Compound  Space group  Case  Method  Remark  Lower end of the stable charge-state range [e]
1T-HfS2  P-3m1  interstitial P  DFT-HSE06  a lower state may be missing; a further charge may be stable; this method missed its lab check  -1
ZrO2 (zirconia)  P42/nmc  Co_i  DD-RSH-CAM  a lower state may be missing; a further charge may be stable; this method missed its lab check  -1
AsGeSe  Pnna  Ru_i  DFT-HSE06  a lower state may be missing; a charge may not be stable; a further charge may be stable; this method missed its lab check  -3
4H-silicon carbide  -  Er-on-C substitution, on the 2a site with 4 Si neighbours at a mean 1.89 Å  r2SCAN with HSE06 band edges  a further charge may be stable; this method missed its lab check  -1
2H-molybdenum disulfide  P63/mmc  C_Mo  r2SCAN+rVV10 with HSE06 band edges  a charge may not be stable  -2
AlAs4In3  P-43m  Cr_i, atomically ordered alloy  r2SCAN+rVV10 with HSE06 band edges  a lower state may be missing; a further charge may be stable  0.00
zincblende indium phosphide  F-43m  Si_i  DD-RSH-CAM  a lower state may be missing; the guest may have taken a host atom's site; a further charge may be stable; this method missed its lab check  0.00
hafnon (hafnium silicate)  -  Mo_Hf  r2SCAN with HSE06 band edges  a further charge may be stable; the carriers may be the host's own; a charge may not be stable  -4
GeSi3  P-4m2  C_i, atomically ordered alloy  DFT-HSE06  a lower state may be missing; a charge may not be stable; this method missed its lab check  -1
alpha-silicon nitride  -  Br_N, at the 6c position, 3 × Si at ⟨d⟩ = 1.73 Å  DFT-HSE06  a charge may not be stable; a further charge may be stable; the carriers may be the host's own  -4
2H-molybdenum ditelluride  -  C_i  DD-RSH-CAM  a lower state may be missing; this method missed its lab check  0.00
B-tantalum pentoxide  -  Pt_Ta  DD-RSH-CAM  a further charge may be stable  -3
HfZrO4  P21  Cr on Hf's site, an ordered alloy  DD-RSH-CAM  the carriers may be the host's own; a charge may not be stable; this method missed its lab check  -3
cadmoselite (cadmium selenide)  -  Cl_i  r2SCAN+rVV10 with HSE06 band edges  a lower state may be missing; a further charge may be stable  -1
A-type lanthanum oxide  -  Ti_La  DFT-HSE06  a charge may not be stable; a further charge may be stable; this method missed its lab check  -5
C  Fd-3m  Ni on C's site  DFT-HSE06  this method missed its lab check  -2